Simulation summary

At the r2SCAN+rVV10 with HSE06 band edges level, the 2D heterostructure MoTeS/MoSe2 shows an electron barrier from the lower sheet into the upper of -0.873 eV.
According to r2SCAN+rVV10 with HSE06 band edges, body-centered cubic Ta (100) on top of wurtz-stannite AgCd2GaS4 (100) (remark: this method failed a lab check: a barrier's change between two metals on one substrate) has an electron barrier of 0.518 eV and a hole barrier of 1.71 eV.
According to r2SCAN+rVV10, P-3m1 MgAl2C2(10-11) on I-42d CuGaS2(101) has a work of separation of 0.993 J/m², a shortest distance across of 1.94 Å and an interface dipole of -0.793 eV.
According to r2SCAN+rVV10 with HSE06 band edges, 1L antimonene in contact with Al (110) (remark: this method failed a lab check: a barrier's change between two contacts, against spectra) has an electron barrier of 0.724 eV and a hole barrier of 0.745 eV.
According to r2SCAN+rVV10 with HSE06 band edges, the 2D heterostructure CH/MoSTe (remark: this method failed a lab check: barrier for holes) has a hole barrier from the lower sheet into the upper of 0.657 eV.
According to r2SCAN+rVV10, an Ag (001) coating on Li3PO4 (110) (lithiophosphate structure) has a spacing of 2.43 Å.
According to r2SCAN+rVV10 with HSE06 band edges, a monoclinic HfSe3 (001)/cubic ZnS (110) stack has a valence offset (film less substrate) of 0.339 eV and a conduction offset (film less substrate) of -2.24 eV.
According to an estimate of the branch point (r2SCAN), SrCa2O3 (Immm) has a height of the branch point above the valence-band top of 2.67 eV.
According to r2SCAN+rVV10 with HSE06 band edges, a trigonal SrMg2N2 (0001)/cubic BeSe (111)A stack, coincidence cell 2 has a valence offset (film less substrate) of -0.311 eV and a conduction offset (film less substrate) of -0.702 eV.
At the r²SCAN level, SbSc on amorphous HfO2 (remark: a learned potential made the glass) shows a work function of the parted electrode of 3.06 eV and a unrelaxed work of separation of 2.25 J/m².
According to r²SCAN, the Co3Cr/HfO2 interface (remark: a learned potential made the glass) has a work function of the parted electrode of 4.25 eV and a unrelaxed work of separation of 2.23 J/m².
According to r2SCAN+rVV10 with HSE06 band edges, Pm-3m SrMg(110) on Pnma SnS(100) (remark: this method failed a lab check: a barrier's change between two metals on one substrate) has an electron barrier of 0.308 eV and a hole barrier of 0.921 eV.
At the r2SCAN+rVV10 level, face-centered cubic Au (111) deposited on rhombohedral KLaO2 (0001) shows a shortest distance across of 3.37 Å and an interface dipole of 3.58 eV.
At the r2SCAN+rVV10 with HSE06 band edges level, the 2D heterostructure SrFI/ZrNBr shows an electron barrier from the lower sheet into the upper of 2.65 eV.
According to r2SCAN+rVV10, Pm-3m CsPbBr3(100) on Fd-3m Ge(100) has a work of separation of 0.560 J/m², a shortest distance across of 2.56 Å and an interface dipole of -0.352 eV.
At the r2SCAN+rVV10 level, F-43m GaAs(110) on F-43m AlP(110) shows a work of separation of 1.99 J/m², a shortest distance across of 2.36 Å and an interface dipole of 0.0159 eV.